Calculated properties

formula  space group  system  method  remark  result
orthorhombic lithium thiogallate  -  -  DFT (r2SCAN)  signs depend on the cell's orientation  EO coefficient r33 -1.38 pm/V; EO coefficient r23 0.72 pm/V; EO coefficient r51 0.71 pm/V; EO coefficient r13 0.71 pm/V; EO coefficient r42 0.69 pm/V
Ga4SnO8  C2/m  evaluated at temperature T = 300 K  DFT (r2SCAN)  -  phonon thermal conductivity in the a direction inside one 100 nm grain 4.9 W/m-K; lattice thermal conductivity κL of an individual 100 nm crystallite along the b axis 13 W/m-K; c-axis κph within one 100 nm crystallite 6.2 W/m-K